We ran PET-MAD (a learned potential) on a Σ13(134) grain boundary in Ir with H at interstitial site 2, S at the roomy substitutional site and Si at the tight substitutional site and found that its segregation energy normalized by the number of defects is -0.993 eV, its interfacial energy of the grain boundary is 0.426 J/m^2 and its GB excess volume is 1.06 Å. When the Cu Σ5(310) GB with O substituting for Cu at the expanded site is calculated with PET-MAD (a learned potential), the segregation energy normalized by the number of defects is -0.595 eV, the interfacial energy of the grain boundary is 0.473 J/m^2 and the GB excess volume is 1.08 Å. We ran LDA (VASP, on a learned potential's structure) on a Σ5(310) boundary in Cu with interstitially co-segregated O (positions 1 and 2) and C (position 3) and found that its segregation energy normalized by the number of defects is -0.996 eV and its interfacial energy of the grain boundary is -1.38 J/m^2. When the W Σ5(310) GB with Si substituting for W at the expanded site is calculated with PET-MAD (a learned potential), the segregation energy normalized by the number of defects is -1.14 eV and the GB excess volume is 1.17 Å. When a Σ13(320) grain boundary in Mo, second form, with S for its roomy atom and S for its tight atom is calculated with PET-MAD (a learned potential), the segregation energy normalized by the number of defects is -2.08 eV, the interfacial energy of the grain boundary is 0.0965 J/m^2 and the GB excess volume is 0.852 Å. We ran PET-MAD (a learned potential) on a Σ5(310) W GB with Cl_W at the compressed site and found that its segregation energy normalized by the number of defects is -2.41 eV, its interfacial energy of the grain boundary is -0.279 J/m^2 and its GB excess volume is 1.50 Å. When the second variant of the Σ17(410) grain boundary in cobalt with boron occupying interstice 1 and sulfur occupying interstice 2 is calculated with PET-OMATPES (a learned potential), the segregation energy normalized by the number of defects is -1.42 eV, the interfacial energy of the grain boundary is -0.0619 J/m^2 and the GB excess volume is 0.701 Å. When a (11-21) grain boundary in Ru with C in hole 1 is calculated with r²SCAN, the segregation energy normalized by the number of defects is -0.621 eV, the interfacial energy of the grain boundary is 0.545 J/m^2, the GB excess volume is 0.347 Å and the RA product is 0.6593 fΩ m². We ran r2SCAN (our DFT code) on the Co Σ5(210) grain boundary with F at interstitial site 1 and found that its segregation energy normalized by the number of defects is -1.32 eV and its interfacial energy of the grain boundary is -0.0726 J/m^2. When a Σ13(510) grain boundary in Mo with S in hole 1 and O in hole 2, in a 2-fold cell is calculated with r2SCAN (our DFT code, relaxing), the segregation energy normalized by the number of defects is -2.81 eV, the GB excess volume is 0.549 Å and the RA product is 0.9827 fΩ m². We ran r²SCAN on the second variant of the Σ17(410) grain boundary in copper with the atom at the spacious site removed and found that its segregation energy normalized by the number of defects is -1.57 eV, its interfacial energy of the grain boundary is 0.973 J/m^2, its GB excess volume is 0.306 Å and its RA product is 0.1263 fΩ m². When the second variant of the Σ13(510) molybdenum grain boundary with oxygen occupying interstitial position 1 is calculated with PET-MAD (a learned potential), the segregation energy normalized by the number of defects is -1.92 eV, the interfacial energy of the grain boundary is 1.43 J/m^2 and the GB excess volume is 0.356 Å. We ran r²SCAN on a Σ9(221) boundary in iridium with phosphorus segregated to interstitial site 1 and found that its segregation energy normalized by the number of defects is -1.88 eV, its GB excess volume is 0.664 Å and its RA product is 0.6869 fΩ m². When the Cu Σ9(114) GB with interstitial C (site 2) and substitutional S (small-volume site) is calculated with PET-MAD (a learned potential), the segregation energy normalized by the number of defects is 0.13 eV, the interfacial energy of the grain boundary is 0.838 J/m^2 and the GB excess volume is 0.942 Å. We ran PET-MAD (a learned potential) on a Σ13(510) boundary in molybdenum with carbon atoms occupying interstices 1 and 2 and found that its segregation energy normalized by the number of defects is -1.85 eV, its interfacial energy of the grain boundary is -0.654 J/m^2 and its GB excess volume is 0.488 Å. We ran PET-MAD (a learned potential) on a Σ27(115) CSL boundary in copper with an interstitial C atom in void 1 and found that its segregation energy normalized by the number of defects is -0.201 eV, its interfacial energy of the grain boundary is 0.584 J/m^2 and its GB excess volume is 0.439 Å. When the Rh Σ27(115) GB with interstitial O at site 1 and Cl substituting for Rh at the expanded site is calculated with PET-MAD (a learned potential), the segregation energy normalized by the number of defects is -1.78 eV, the interfacial energy of the grain boundary is -1.78 J/m^2 and the GB excess volume is 1.53 Å. When a Σ13(320) grain boundary in Mo with S in hole 1 and C in hole 2 and O in hole 3 is calculated with PET-MAD (a learned potential), the segregation energy normalized by the number of defects is -2.19 eV and the GB excess volume is 0.601 Å. When the Ru (11$\bar{2}$4) GB with a vacancy at the compressed site is calculated with r2SCAN (our DFT code, on a learned potential's structure, coarse mesh), the segregation energy normalized by the number of defects is -2.19 eV and the interfacial energy of the grain boundary is 2.36 J/m^2. When a Σ = 5 (210) CSL boundary of Cu in its second atomic arrangement with S inserted in cavity no. 2 is calculated with LDA (Quantum ESPRESSO, on a learned potential's structure), the segregation energy normalized by the number of defects is -0.824 eV and the interfacial energy of the grain boundary is 0.738 J/m^2. We ran r²SCAN on the S-doped Ru (10$\bar{1}$1) GB (substitutional, loose site) and found that its segregation energy normalized by the number of defects is -0.562 eV, its interfacial energy of the grain boundary is -0.112 J/m^2, its GB excess volume is 1.21 Å and its RA product is 0.5858 fΩ m². When W Σ3(111) with H_i at GB site 1 is calculated with PET-MAD (a learned potential), the segregation energy normalized by the number of defects is -0.965 eV, the interfacial energy of the grain boundary is 1.47 J/m^2 and the GB excess volume is 0.406 Å. We ran PET-MAD (a learned potential) on the Ru (10$\bar{1}$2) GB with O_i at site 2 in a 2× cell and found that its segregation energy normalized by the number of defects is -1.23 eV, its interfacial energy of the grain boundary is 0.163 J/m^2 and its GB excess volume is 0.281 Å. We ran r²SCAN on W Σ3(112) with P_i at GB site 1 and found that its segregation energy normalized by the number of defects is -1.05 eV, its GB excess volume is 1.01 Å and its RA product is 1.301 fΩ m². We ran PET-OMATPES (a learned potential) on a Σ5(210) grain boundary in cobalt with hydrogen occupying interstices 2 and 3 and phosphorus replacing the host atom at the tight site and found that its segregation energy normalized by the number of defects is -0.732 eV, its interfacial energy of the grain boundary is -1.05 J/m^2 and its GB excess volume is 0.885 Å. We ran PET-MAD (a learned potential) on Ir Σ3(112) with Cl_i at GB site 1 and found that its segregation energy normalized by the number of defects is -2.27 eV and its GB excess volume is 1.56 Å. When a Σ19(331) grain boundary in Rh, second form, with H in hole 3 and Si for its tight atom is calculated with PET-MAD (a learned potential), the segregation energy normalized by the number of defects is -0.412 eV and the GB excess volume is 1.32 Å. When a Σ11(113) grain boundary in Co with B in hole 1 and B for its roomy atom is calculated with PET-OMATPES (a learned potential, grain ang: 16, relaxed ang: 11), the segregation energy normalized by the number of defects is -1.13 eV, the interfacial energy of the grain boundary is -2.97 J/m^2 and the GB excess volume is 1.05 Å. When a Σ27(115) grain boundary in Rh with Cl in hole 1 and O in hole 3 and Si for its tight atom is calculated with r²SCAN, the segregation energy normalized by the number of defects is -1.39 eV, the interfacial energy of the grain boundary is -2.15 J/m^2, the GB excess volume is 1.93 Å and the RA product is 0.757 fΩ m². We ran PET-MAD (a learned potential, grain ang: 16, relaxed ang: 11) on the Σ11(113) Ir GB co-doped with Cl at the small-volume substitutional site and H at interstitial position 1 and found that its segregation energy normalized by the number of defects is -1.03 eV, its interfacial energy of the grain boundary is -2.23 J/m^2 and its GB excess volume is 1.63 Å. We ran PET-MAD (a learned potential) on a Σ5(310) W GB with S_W at the compressed site and found that its segregation energy normalized by the number of defects is -3.14 eV and its GB excess volume is 1.03 Å. When the Cu Σ19(331) GB with Si_i at site 1 is calculated with r2SCAN (our DFT code, relaxing), the segregation energy normalized by the number of defects is -0.0944 eV, the interfacial energy of the grain boundary is 0.812 J/m^2, the GB excess volume is 1.10 Å and the RA product is 0.5264 fΩ m².